Computed values

A (11-28)-oriented surface of LuScAs2 (P6_3mc) was studied in r²SCAN, where its surface energy per unit area equals 1.19 J/m^2.